First-principles data

Formula; System; Functional; Remark; Result
clean cubic TaN(100) in a distorted geometry; "surface Ta atom (bonded to 5 N, and to C of the adsorbate; 0.5 Å below the adsorbate-free surface's top heavy atom) beside reacted acetylacetone (enol) (split into C5H7O (on Ta) and OH (on Ta)), coverage = 0.65/nm2"; RPBE ΔSCF on r2SCAN+rVV10 geometries; "its lab check passed, but had no case like this; the thin slab distorts; the surface is metastable, as it has a lower form; the slab is probably too thin, so it may be 0.4 eV off; other products may be lower"; core-level Ta 4f7/2 binding-energy shift (relative to the substrate's own line) -0.54 eV
gas-phase ion-pair formation e⁻ + IrCp(cod) → IrCp⁻ + cod⁺ + e⁻; cod: 1,5-cyclooctadiene; ωB97M-V//ωB97X-D3(BJ); not checked against measurements; thermochemical threshold energy at 0 K 12.60 eV